compound	symmetry	case	theory	remark	effective carrier density derived from the magnitude of the averaged Hall coefficient at 295 K [×10²² cm⁻³]	ratio of Hall mobility to mean free path (in nm) at 295 K [cm²/(V s)]
Heusler GaNbNi2	#225	r2SCAN-relaxed structure	LAK + Boltzmann transport with a constant mean free path	the same calculation in r2SCAN missed its lab check; the lattice has imaginary phonons at 295 K in one or more functionals	2.05	2.43
Al2BaSi2	#139	r2SCAN-relaxed structure	HSE06 + Boltzmann transport with a constant mean free path	the same calculation in r2SCAN missed its lab check	0.557	2.56
LiPd2Sn	#225	r2SCAN-relaxed structure	r2SCAN + Boltzmann transport with a constant mean free path	this method missed its lab check; the lattice has imaginary phonons at 295 K in one or more functionals; the bands' parts of the mean Hall coefficient nearly cancel, so unequal scattering could change even its sign	112	0.0675
Au3In2	P-3m1	r2SCAN structure	LAK + Boltzmann transport with a constant mean free path	the same calculation in r2SCAN missed its lab check; the lattice has imaginary phonons at 295 K in one or more functionals	9.17	0.498
Ga	Cmcm	r2SCAN structure, axes a < c < b	PBEsol + Boltzmann transport with a constant mean free path	the same calculation in r2SCAN missed its lab check; the lattice has imaginary phonons at 295 K in one or more functionals; the mean Hall coefficient's sign depends on the scattering that is assumed	54.7	0.168
CaPPt	#26	DFT-r2SCAN optimised structure, a_0 < c_0 < b_0	PBEsol + Boltzmann transport with a constant mean free path	the same calculation in r2SCAN missed its lab check; it has a gap, or nearly one, in some functional, so may be no metal; so anisotropic that a polycrystal's value can lie far from the mean	0.550	0.799
Hf3P2	#62	r2SCAN-relaxed structure, b < c < a	r2SCAN + SOC + Boltzmann transport with a constant mean free path	the same calculation in r2SCAN missed its lab check	0.452	4.34
NiAs-type NbS	#194	r2SCAN-relaxed structure	PBEsol + Boltzmann transport with a constant mean free path	the same calculation in r2SCAN missed its lab check; the lattice has imaginary phonons at 295 K in one or more functionals	5.01	1.57